Calculated properties

ScInOCl2 (Cmcm) / r2SCAN+rVV10 with independent particles and HSE06's gap, where absorption reaches 1 per μm / E(α = 1 μm⁻¹): 3.30 eV
orthorhombic BaPdSb (Pnma) / r2SCAN meta-GGA / formation energy per atom: -0.9 eV/atom